Within ωB97M-V//ωB97X-D3(BJ), the gas-phase dissociation BMe2(CH2Ph)⁻ (rearranged) → BMe2 + CH2Ph⁻ (remark: not checked against measurements; the ion is at best metastable) is found to have a 0 K dissociation energy of 2.65 eV.

the gas-phase dissociation CrO2(OEt)2⁻ → CrO2(OEt)⁻ + OEt was studied in ωB97M-V//ωB97X-D3(BJ) (remark: not checked against measurements; the double hybrid and the other functionals disagree; a structure keeps a stray imaginary mode), where its 0 K dissociation energy equals 2.91 eV.

Within ωB97M-V//ωB97X-D3(BJ), the gas-phase dissociation Pd(OH)(hfac)⁻ → Pd(hfac)⁻ + OH (hfac: hexafluoroacetylacetonato) (remark: not checked against measurements) is found to have a 0 K dissociation energy of 3.33 eV.

Within ωB97M-V//ωB97X-D3(BJ), the gas-phase dissociation GaMe3(py)⁻ → GaMe3⁻ + pyridine (py: pyridine) (remark: not checked against measurements) is found to have a 0 K dissociation energy of 1.53 eV.

Within ωB97M-V//ωB97X-D3(BJ), the gas-phase dissociation Nb(SiMe3)F4⁻ → NbF4 + SiMe3⁻ (remark: not checked against measurements) is found to have a 0 K dissociation energy of 2.94 eV.

Within ωB97M-V//ωB97X-D3(BJ), the gas-phase dissociation Mg(OH)(dmap)⁻ → Mg(dmap)⁻ + OH (dmap: 1-dimethylamino-2-propoxo) (remark: not checked against measurements; the ion is at best metastable; a dipole-bound anion wouldn't show in this basis) is found to have a 0 K dissociation energy of 3.98 eV.

the gas-phase dissociation Mg(SiMe3)Cl⁻ → Mg(SiMe3) + Cl⁻ was studied in ωB97M-V//ωB97X-D3(BJ) (remark: not checked against measurements), where its 0 K dissociation energy equals 1.90 eV.

the gas-phase dissociation Sb(NCO)3⁺ → Sb(NCO)2⁺ + NCO was studied in ωB97M-V//ωB97X-D3(BJ) (remark: not checked against measurements), where its 0 K dissociation energy equals 1.30 eV.

Within ωB97M-V//ωB97X-D3(BJ), the unimolecular decomposition of the isolated Cr(C₂H₄)(CO)₄ cation to Cr(C₂H₄)(CO)₃ + CO⁺ (remark: not checked against measurements; far from the other functionals; the double hybrid and the other functionals disagree; a ground state's spin is unsure) is found to have a 0 K dissociation energy of 8.76 eV.

the gas-phase dissociation PMe2(NEtMe)⁺ → PMe2 + NEtMe⁺ (rearranged) was studied in ωB97M-V//ωB97X-D3(BJ) (remark: not checked against measurements), where its 0 K dissociation energy equals 1.04 eV.

the gas-phase dissociation BMe3(SMe2)⁺ → BMe3⁺ + Me2S was studied in ωB97M-V//ωB97X-D3(BJ) (remark: not checked against measurements), where its 0 K dissociation energy equals 1.63 eV.

Within ωB97M-V//ωB97X-D3(BJ), the unimolecular decomposition Mn(SiH₃)(CO)₄⁻ → CO + Mn(SiH₃)(CO)₃⁻ in vacuum (remark: not checked against measurements; the double hybrid and the other functionals disagree; far from the other functionals; a ground state's spin is unsure; spin-contaminated) is found to have a 0 K dissociation energy of 1.89 eV.